zinc-blende gallium arsenide, Si-on-As substitution paired with a Si-on-Ga substitution, charge 0
functional: DFT (r2SCAN)
Bader charge of Ga (mean over 3 atoms 3.0 Å from the defect's centre): 0.51 e
Bader charge of As (mean over 3 atoms 3.0 Å from the defect's centre): -0.77 e
Bader charge of Ga (mean over 6 atoms 4.2 Å from the defect's centre): 0.66 e
Bader charge of As (mean over 2 atoms 4.2 Å from the defect's centre): -0.67 e
Bader charge of Ga (one atom 5.0 Å from the defect's centre): 0.67 e
Bader charge of Ga (one atom 5.1 Å from the defect's centre): 0.67 e

ZrN (space group Fm-3m), Ga on Zr's site at the coherent twin boundary through the cations on (111)
functional: DFT (r2SCAN)
Bader charge of Ga (on the site nearest the fault plane): 0.57 e
distance from Ga to its nearest atom (on the site nearest the fault plane): 2.457 Å
Bader charge of Ga (far from the fault): 1.58 e
distance from Ga to its nearest atom (far from the fault): 2.201 Å
relaxation volume (far from the fault): -3.2 Å³